Ba2FeNbO6 (P4/mmm), (110) plane strained biaxially by -0.8% | PBEsol | magnetic moment 0.4 μB/atom
Ni3TeO6 (R3), (0001) plane strained biaxially by +2% | PBEsol | magnetic moment 0.2 μB/atom
TiF3, 2D sheet, under an in-plane biaxial strain of +2% | WC | magnetic moment 0.2 μB/atom
VMn2Al (P4/mmm) | PBE (remark: doubtful) | magnetic moment 0.5 μB/atom [measured: VMn2Al (Heusler): saturation moment per atom 0.485 μB]
Pb2CuTeO6 (I4/m), +2% biaxial (001) strain at constant perpendicular cell length | r2SCAN | magnetic moment 0.1 μB/atom
CuScPCl (R3m), cell parameters taken from CuScAsCl | r²SCAN+D3(BJ)-ATM | magnetic moment 0.1 μB/atom
BaRu3O6 (R3m) | PBEsol (remark: doubtful: the cell's symmetry or starting geometry may have kept it from a lower structure) | magnetic moment 0.1 μB/atom
VRuS4 (P21/c), at 5 GPa | r2SCAN | magnetic moment 0.5 μB/atom
ordered MnSe0.5Te0.5 (P2/m) | PBEsol+U | magnetic moment 0.0 μB/atom
Mn3FeSi4 (R3), under uniaxial strain of -1% in the [0001] direction | PBE | magnetic moment 0.4 μB/atom
MnRuCo2Pt2Ni2 (P4/mmm), -1.2% biaxial strain in the (001) plane | r2SCAN | magnetic moment 1.3 μB/atom
BaSr2Mn6O12 (P3) | PBE+U | magnetic moment 1.1 μB/atom
FeCu3Co4Mn4Ni4 (I4mm), at 2.5 GPa | PBE | magnetic moment 1.3 μB/atom
Cr2PtO5 (Cmcm) | PBE+U | magnetic moment 0.0 μB/atom
HgMn2O4 (Fddd) | r2SCAN | magnetic moment 0.0 μB/atom
VAsBr (Cmmm) | PBE | magnetic moment 0.0 μB/atom
Fe2SbPSe6, 2D sheet, under an in-plane biaxial strain of +6% | LDA | magnetic moment 0.2 μB/atom
half-Heusler DyPtBi, (001) plane strained biaxially by +2.4% | PBEsol | magnetic moment 1.6 μB/atom
Fe2PtNi5 (Cmmm) | WC | magnetic moment 1.2 μB/atom
CsCl-type CoTi | SCAN | magnetic moment 0.5 μB/atom
MnTaNbO6 (P42nm) | PBEsol | magnetic moment 0.6 μB/atom
MnFe2Ni3 (P2/m) | r2SCAN | magnetic moment 1.9 μB/atom
LiPdMnF6 (P42nm) | r2SCAN | magnetic moment 0.4 μB/atom
TaMoN2 (P4/mmm), cell parameters taken from TaNbN2 | PBE | magnetic moment 0.0 μB/atom